First-principles data

Crystal  Space group  Case  Theory  Result
rhombohedral Cl6Cs3Rh  R-3  -  DD-RSH-CAM  calculated minimum direct energy gap 6.233 eV
AgNaIn2Te4  I-42m  on the lattice of AgCuIn2Te4  HSE06  calculated minimum direct energy gap 1.237 eV; median optical transition energy 4.973 eV